stannite-type ZnCu$_2$GeS$_4$, substitutional Cl impurity at the S site (ClS), doped with 12.5% chlorine | GGA-PBEsol | calculated energy separation between the highest filled and lowest empty states: 0.000 eV
GaTi$_3$Zr$_3$Sb$_2$ in P$\bar{6}$2m, substitutional Hf impurity at the Ti site (HfTi), doped with 11.1% hafnium | r²SCAN | length of lattice vector a: 7.283 Å | c-axis length: 3.935 Å | ⟨d$_{NN}$⟩ (dopant site, 12-fold coordination): 3.048 Å | relative change in volume per atom: 0.970 %
TiCoPtAl in R3m, Nb substituting for Ti, 1 in 8 | r2SCAN+rVV10 (remark: doubtful) | ΔE$_{sub}$: 1.32 eV
LaRb$_3$Cl$_6$ in R$\bar{3}$ | r²SCAN | length of lattice vector a: 8.235 Å | c-axis length: 19.53 Å
Sc4Pd2Ag, (0001) film, about 15 Å thick (on the ordered crystal's own axes), with Zr for the outermost Sc | r²SCAN | D(E) averaged from about 0.2 eV below to about 0.2 eV above E$_F$: 0.937 states/eV per atom
MgCuZn2Se4 in I-42m | GGA-PBEsol | D(E) averaged from about 0.2 eV below to about 0.2 eV above E$_F$: 0.614 states/eV per atom | modulus of rigidity (Hill average): 14.21 GPa | modulus of elasticity (Hill average): 39.60 GPa | elastic constant C$_{11}$: 69.86 GPa | elastic constant C$_{12}$: 57.55 GPa | elastic constant C$_{13}$: 56.22 GPa
ZnS in P3m1, substitutional Ge impurity at the Zn site (GeZn) (site 1 of 8), sublattice concentration 1/24 | optB88-vdW (remark: doubtful: it includes the strain energy of another functional's geometry) | ΔE$_{sub}$: 2.10 eV
AlMoTi$_2$, slab model of the (110) surface, with a thickness of about 14 Å | GGA-PBEsol | length of lattice vector a: 4.556 Å | lattice constant b: 6.041 Å | mean NN distance: 2.669 Å | geometric thickness (center to center of the outermost atoms): 11.53 Å
GaPdRhBa$_2$ in P4/nmm, substitutional Rb impurity at the Ba site (RbBa) (10-fold site), doped with 25% rubidium | HISS | D(E) averaged from about 0.4 eV below to about 0.4 eV above E$_F$: 0.367 states/eV per atom
La2Au3AgAl4 in P-4m2, neutral Ag-on-Au antisite (5-fold site), 30-atom cell | SOGGA | D(E) averaged from about 0.4 eV below to about 0.4 eV above E$_F$: 0.557 states/eV per atom
BaCa2Mg in P4mm | r²SCAN | length of lattice vector a: 4.169 Å | c-axis length: 9.809 Å | density: 2.355 g/cm^3 | mean NN distance: 3.626 Å | minimum nearest-neighbour distance: 3.413 Å
Ba4SrZn5 in P4/mmm, (110) surface, 8.4 Å film | HSE12s | E$_{vac}$ − E$_F$: 2.54 eV